The Re_In defect in Al7InN8 (Cm) (ordered phase of the alloy) was studied in DD-RSH-CAM, where its nearest-neighbor Re-N distance (charge state +4) equals 1.80 Å, its distance of the Re atom from the lattice site, charge +4 equals 0.04 Å, its nearest-neighbor Re-N distance (charge state +3) equals 1.84 Å, its distance of the Re atom from the lattice site, charge +3 equals 0.05 Å, its nearest-neighbor Re-N distance (charge state +2) equals 1.90 Å and its distance of the Re atom from the lattice site, charge +2 equals 0.07 Å.